Simulation summary

Q: What does r2SCAN+SOC give for TaMoS2Se2 (space group P2/m) (remark: doubtful: it includes the strain energy of another functional's geometry)?
A: The E_f is -1.0 eV per atom.

Task: estimate the DFT-HSE06 result for Ir2Ni8Zn(100) surface (space group C2/m) (film thickness 12.2 Å) (remark: doubtful: it includes the strain energy of another functional's geometry).
Answer: surface energy per unit area 0.9 J m⁻²